First-principles data

* Al₂GaP₂As (I4̄m2), biaxially strained by +1.5% in the (001) plane: HSE06 calculated bandgap energy 2.06 eV
* ordered Sr₀.₅Ca₀.₅O (I4₁/amd), -1.5% uniaxial deformation along [110]: HSE06 calculated bandgap energy 5.00 eV
* NiPdGe (P4/nmm), +1% uniaxial deformation along [110]: r2SCAN calculated bandgap energy 0.00 eV
* ordered NaTaSe₀.₅S₁.₅ (P3m1): HSE06 calculated bandgap energy 1.02 eV
* Fe2Ga2S5 (P-3m1), +2.4% uniaxial strain along [11-20]: r2SCAN+rVV10 (remark: not the ground state) calculated bandgap energy 0.37 eV
* SO2 (P21), at 1.5 GPa: r2SCAN+D3(BJ) calculated bandgap energy 2.42 eV
* SnPbCl4 (P-1): HSE06 calculated bandgap energy 3.80 eV
* rhombohedral Sb, shear strain of +3.38% between the [11̄00] and [0001] directions: TASK calculated bandgap energy 0.00 eV; vs experiment: unstrained Sb (amorphous): band gap 0.1 eV
* Sb₂Se₂Te (R3̄m), shear strain of +4.5% between the [112̄0] and [0001] directions: M06 (remark: doubtful: the step to a band edge, which was taken from another method's bands, may not hold here) calculated bandgap energy 1.44 eV
* InGaCaS₄ (P4/nbm): M06-2X calculated bandgap energy 5.98 eV
* PtAl₃Mo₂W₂ (Cmm2): PBEsol+DMFT calculated bandgap energy 0.00 eV
* InAuHf (Cmcm): HSE06 calculated bandgap energy 0.00 eV